Simulation summary

r²SCAN run on ZrFe5 (space group P6/mmm) finished: formation energy = -0.03 eV/atom
r²SCAN run on tetragonal HfFeIr4Zn2 intermetallic (space group P4/mmm, tetragonal) finished: net magnetic moment = 0.53 μB/atom
HSE run on monoclinic Na3Sr2NbSe6 (sodium strontium niobium selenide) (space group C2/m, monoclinic) finished: computed least direct gap = 1.60 eV, computed band gap with spin-orbit coupling = 1.29 eV, computed least direct gap with spin-orbit coupling = 1.44 eV
r²SCAN run on tetragonal PtCrO4 (platinum chromium oxide) (space group I41md, tetragonal) finished: bulk over shear modulus = 2.60, longitudinal sound speed = 6.73 km/s, transverse sound speed = 3.39 km/s, mean sound speed = 3.80 km/s, Debye temperature = 523 K, minimum lattice thermal conductivity = 1.6 W/(m K)